C<sub>3</sub>N<sub>2</sub>Zr<sub>6</sub> (space group C2/m), (110) face, thickness t = 4.7 Å | DFT (LDA) (remark: doubtful: it includes the strain energy of another functional's geometry) | surface energy per unit area: 2.76 J/m²
silver germanide Ag<sub>8</sub>Ge (space group I4/mmm) | DFT (r2SCAN) | cell volume per atom: 17.3 Å^3/atom
C<sub>3</sub>Si<sub>2</sub>Ti (space group Imm2), (100) face, thickness t = 9.4 Å | optB86b-vdW | electron affinity (EA): 4.02 eV
hafnium molybdenum oxide HfMo<sub>2</sub>O<sub>8</sub>, neutral molybdenum-site vacancy in a sheet, supercell of 33 atoms | TASK (remark: doubtful) | electron affinity (EA): 6.96 eV
Ti2PtNiGe2 (space group P-4m2), Si substituting for Ge, 1 in 8 | hybrid DFT (HSE06) | calculated widest band gap in the vicinity of the Fermi level: 0.631 eV | calculated energy separation between the highest filled and lowest empty states: 0.631 eV
MnCo5Ga4 (space group P4/mmm), (110) surface, 6.0 Å film | DFT-PBEsol | electron work function: 4.92 eV
Al<sub>5</sub>As<sub>5</sub>InSb (space group Pm), silicon incorporated on the arsenic sublattice (site 2 of 5), 1 out of 20 | r2SCAN+rVV10 | substitutional energy: 1.94 eV
Ir6Al2B (space group Fm-3m), (111) surface, 4.5 Å film | DFT (r2SCAN) | surface energy per unit area: 2.45 J/m²
GeO<sub>6</sub>Si<sub>2</sub> (space group C2) | MACE-MPA-0 (machine-learned potential) | cell volume per atom: 13.6 Å^3/atom
ordered Sc<sub>0.2</sub>In<sub>0.8</sub>N (space group Cm), (010) face, thickness t = 3.5 Å | HISS | calculated band gap E<sub>g</sub>: 2.48 eV
Li2HfF6 (space group P-31m), neutral N interstitial, 27-atom cell | DD-PBE0 (remark: doubtful: a missing or small moment may come from starting with too little spin, or none) | net μ<sub>spin</sub> per cell: 1 Bohr magnetons | highest spin magnetic moment among all atomic sites: 0.659 Bohr magnetons
Ti<sub>4</sub>AgAl<sub>5</sub> intermetallic (space group P4/mmm), (110) face, thickness t = 4.0 Å | vdW-DF3-opt1 | electronic density of states near the Fermi level (within about 0.2 eV): 1.467 states/eV per atom
Pt<sub>4</sub>Ag intermetallic (space group R-3m) | PET-MAD-S 1.6 (machine-learned potential) | cell volume per atom: 15.7 Å^3/atom
Ta<sub>2</sub>Rh intermetallic (space group I4/mcm), (101) face, thickness t = 11.9 Å | DFT-PBEsol | electron work function: 4.52 eV
Zr<sub>6</sub>PtPd intermetallic (space group Pm-3), neutral palladium-on-zirconium antisite defect, 32-atom supercell, referenced to the pure elements | DFT-PBEsol | defect formation enthalpy ΔH<sub>f</sub>: -0.76 eV
Ba<sub>2</sub>Au<sub>3</sub>Cu intermetallic (space group Fmmm), neutral gold-site vacancy (site 1 of 2), 36-atom supercell, referenced to the pure elements | PET-OMAD-S (machine-learned potential) | defect formation enthalpy ΔH<sub>f</sub>: 1.09 eV